First-principles data

| Formula | Space group | Theory | Net moment [μB/atom] |
|---|---|---|---|
| ordered K0.5Na1.5CrF6 | P-4m2 | PBE+U | 0.22 |
| Ag2VO3 | P21/c | DFT-r2SCAN | 0.17 |